compound, system, functional, Si-O distance at the transition state (a bond that the reaction forms) [Å], N-H distance at the transition state (a bond that the reaction forms) [Å], scissile O–H bond length in the transition structure [angstrom], scissile Si–N bond length in the transition structure [angstrom], lower bound on the wavenumber of the unstable (imaginary) mode at the TS [1/cm]
β-Si3N4(0001) at surface densities of 6.0 F nm⁻² and 6.0 NH nm⁻², "etch step (*N)SiF3 + H2O(g) → *NH + SiF3(OH)(g) (H2O breaking the last Si-N back bond; once the site has reacted with 2 HF), 1.50 nm² cell", r²SCAN+rVV10, 1.82, 1.25, 1.29, 1.88, 988